At the r²SCAN with semicore states level, a Ga atom (bonded to 4 O at 1.77 to 1.89 Å) in amorphous InGaZnO4 of low density (5.53 g/cm³) (defect-free, quenched sample 3) (remark: such values missed their lab check; a learned potential made the glass) shows a ⁷¹Ga quadrupolar coupling constant C_Q of -24.2 MHz.